DFT results

At the LAK on r²SCAN geometries level, a Ga atom (bonded to 4 O; 3.27 Å from the defect) at an O vacancy holding one H (charge +1; as H on metal; the missing O was bonded to 2 Ga and 1 Zn; nearest metals Ga at 2.0 Å, Ga at 2.0 Å, Zn at 2.9 Å, Ga at 3.2 Å and Ga at 3.3 Å) in amorphous phase of In-Ga-Zn-O with 1:3:2 cation stoichiometry (remark: such values missed their lab check; a learned potential made the glass; the sign means little, as η is near 1) shows a C_Q(⁷¹Ga) of -7.3 MHz. According to HSE06 on r²SCAN geometries, a Ga atom (bonded to 4 O; 3.67 Å from the defect) (the lower in coupling of 2 such) at an O vacancy holding one H (charge +1; as H on metal; the missing O was bonded to 2 In, 1 Ga and 1 Zn; nearest metals Ga at 2.0 Å, In at 2.0 Å, In at 2.5 Å, Zn at 2.8 Å and Zn at 3.5 Å) in reduced-density amorphous InGaZnO4 (ρ = 4.75 g cm⁻³) (remark: such values missed their lab check; a learned potential made the glass) has a C_Q(⁷¹Ga) of -21.2 MHz. According to HSE06 on r²SCAN geometries, a Ga atom (bonded to 4 O; 2.86 Å from the defect) at interstitial H (charge -1; as H on metal; nearest metals Ga at 1.5 Å, Ga at 2.6 Å, Ga at 2.9 Å, In at 2.9 Å and In at 3.3 Å) in In-Ga-O in the amorphous phase (In:Ga at. ratio 2:1) (remark: such values missed their lab check; a learned potential made the glass; usually not the lowest form at this charge; includes a lasting rearrangement of the glass; the sign means little, as η is near 1) has a C_Q(⁷¹Ga) of -14.7 MHz. At the LAK on r²SCAN geometries level, a Ga atom (bonded to 5 O at 1.86 to 2.15 Å) in amorphous phase of In-Ga-Zn-O with 2:1:2 cation stoichiometry (quenched structure 2, no defects) (remark: such values missed their lab check; a learned potential made the glass) shows a C_Q(⁷¹Ga) of 6.7 MHz. At the HSE06 on r²SCAN geometries level, a Ga atom (bonded to 4 O at 1.83 to 1.86 Å) (the 3rd highest in coupling of 3 such) in amorphous phase of In-Ga-Zn-O with 2:2:1 cation stoichiometry (quenched structure 8, no defects) (remark: such values missed their lab check; a learned potential made the glass) shows a C_Q(⁷¹Ga) of -10.1 MHz. According to LAK on r²SCAN geometries, a Ga atom (bonded to 6 O; 3.72 Å from the defect) at an O vacancy holding one H (charge +1; as H on metal; the missing O was bonded to 2 Ga and 1 Zn; nearest metals Ga at 1.9 Å, Zn at 1.9 Å, Ga at 2.4 Å, Ga at 2.4 Å and Ga at 3.4 Å) in amorphous phase of In-Ga-Zn-O with 2:1:1 cation stoichiometry (remark: such values missed their lab check; a learned potential made the glass; the sign means little, as η is near 1) has a C_Q(⁷¹Ga) of -15.5 MHz. At the r²SCAN with semicore states level, a Ga atom (bonded to 4 O at 1.82 to 1.92 Å) in Ga2O3 in the amorphous phase (quenched structure 4, no defects) (remark: such values missed their lab check; a learned potential made the glass; the sign means little, as η is near 1) shows a C_Q(⁷¹Ga) of -21.4 MHz. At the DFT-r2SCAN level, a Ga atom (bonded to 5 O; 2.93 Å from the defect) at interstitial H (charge -1; as a hydroxyl; nearest metals Ga at 2.3 Å, Ga at 2.5 Å, In at 2.7 Å, Ga at 2.9 Å and In at 3.1 Å) in In-Ga-O in the amorphous phase (In:Ga at. ratio 1:2) (remark: such values missed their lab check; a learned potential made the glass; metals trap two of the electrons, and in HSE06 such forms are almost never as stable as charge +1) shows a C_Q(⁷¹Ga) of -32.6 MHz and an electric-field-gradient (EFG) asymmetry η of 0.61. According to LAK on r²SCAN geometries, a Ga atom (bonded to 4 O; 3.29 Å from the defect) at an O vacancy (charge +2; the missing O was bonded to 1 In and 2 Zn; nearest metals In at 2.1 Å, Zn at 2.3 Å, Zn at 3.0 Å, Ga at 3.3 Å and Zn at 3.4 Å) in amorphous phase of In-Ga-Zn-O with 1:3:6 cation stoichiometry (remark: such values missed their lab check; a learned potential made the glass) has a C_Q(⁷¹Ga) of -13.8 MHz. According to LAK on r²SCAN geometries, a Ga atom (bonded to 4 O; 2.84 Å from the defect) at interstitial H (charge -1; as a hydroxyl; nearest metals Zn at 2.3 Å, Zn at 2.4 Å, In at 2.5 Å, Ga at 2.6 Å and Ga at 2.8 Å) in amorphous phase of In-Ga-Zn-O with 1:1:2 cation stoichiometry (remark: such values missed their lab check; a learned potential made the glass; it may ionize in a larger cell; metals trap two of the electrons, and in HSE06 such forms are almost never as stable as charge +1) has a C_Q(⁷¹Ga) of 16.0 MHz. According to HSE06 on r²SCAN geometries, a Ga atom (bonded to 4 O; 3.33 Å from the defect) at an O vacancy (charge 0; the missing O was bonded to 2 Ga and 1 Zn; nearest metals Zn at 1.6 Å, Ga at 1.6 Å, Ga at 1.6 Å, Ga at 3.1 Å and Ga at 3.3 Å) in amorphous phase of In-Ga-Zn-O with 1:2:1 cation stoichiometry (remark: such values missed their lab check; a learned potential made the glass) has a C_Q(⁷¹Ga) of -8.3 MHz. According to LAK on r²SCAN geometries, a Ga atom (bonded to 5 O; 2.51 Å from the defect) at interstitial H (charge -1; as a hydroxyl; nearest metals Zn at 2.3 Å, Ga at 2.5 Å, In at 2.7 Å, In at 2.7 Å and In at 2.7 Å) in amorphous phase of In-Ga-Zn-O with 3:2:1 cation stoichiometry (remark: such values missed their lab check; a learned potential made the glass; it may ionize in a larger cell; metals trap two of the electrons, and in HSE06 such forms are almost never as stable as charge +1; includes a lasting rearrangement of the glass) has a C_Q(⁷¹Ga) of 11.8 MHz.